First-principles data

Formula & Theory & Remark & Barrier to pass through the sheet from where it lands [eV] \\
\hline
isolated Mn atom on suspended single-layer h-BN containing a V_B, strained 6% biaxially in tension & r2SCAN+rVV10 & not checked against measurements & 0.01 \\